compound  space group  system  functional  remark  result
InGaAl2O6  R3  +1.5% uniaxial strain along [11-20]  MACE-MPA-0 (machine-learned potential)  -  ΔE vs. the undeformed cell 1.916 meV/atom; uniaxial normal stress (compression negative) 4.092 GPa
YScN₂  P4/mmm, No. 123  uniaxial [110] strain of +1.6%  PET-MAD-S 1.6 (machine-learned potential)  -  V/N 13.3 Å³ per atom
GeSiO₄  Cmmm, No. 65  (001)-plane biaxial strain: -1.5%  PBEsol  -  εs 11.5
CaTiAsCl  Pmm2, No. 25  -  PBEsol  -  ρ_calc 3.633 g/cc; mean nearest-neighbour distance 2.519 Å; lattice parameter a 4.373 Å; unit cell dimension b 5.097 Å; lattice parameter c 4.067 Å; ⟨d⟩ from the Cl site to its 4 NNs 2.542 Å
AlBN₂  P-4m2, No. 115  -  PBE  doubtful  directionally averaged hole effective mass (harmonic mean) 0.724 mₑ
PtPd₂NiSi₄  Pm, No. 6  (001)-plane biaxial strain: +0.75%  LDA  -  electronic DOS in a window of about ±0.2 eV centered on the Fermi energy 0.281 states/eV per atom; ΔE vs. the undeformed cell 1.268 meV/atom; mean in-plane normal stress in the tension-positive convention 1.936 GPa
KLi₆Sc  R-3m, No. 166  -  PET-OMat-S (machine-learned potential)  without LO-TO splitting  highest optical phonon frequency at Γ 357 cm⁻¹
TaWS₄  -  isolated sheet, εyy = +1.5%, other strain components zero, y in-plane and ⊥ shortest lattice vector  PBEsol  without LO-TO splitting  highest optical phonon frequency at Γ 396 cm⁻¹